Simulation summary

| Crystal | System | Theory | Transition-state interatomic distance of the Zn–C bond broken in the reaction [angstrom] | Lower bound on the imaginary mode frequency at the first-order saddle point [cm^-1] |
|---|---|---|---|---|
| clean Ta(110) | reaction ZnEt2 → ZnEt* + Et* (dissociative adsorption), slab model with a 1.23 nm² lateral cell | r2SCAN+rVV10 | 2.40 | 90 |